[RPBE ΔSCF on r2SCAN+rVV10 geometries] Ru(0001)-p(2×2)-O (θ = 1/4, hcp sites), surface Ru atom (bonded to O and 9 Ru, and to C of the adsorbate; 1.1 Å below the adsorbate-free surface's top heavy atom; one of 2 alike) beside reacted RuCpEt(CO)2 (split into C7H5O2Ru (on Ru) and C2H5 (on Ru)), at a coverage of 0.99/nm² (remark: its lab check passed, but had no case like this; other products may be lower): core-level Ru 3d5/2 binding energy (from the Fermi level, calibrated to one measured line) = 280.19 eV, core-level Ru 3d5/2 binding-energy shift (relative to the substrate's own line) = 0.19 eV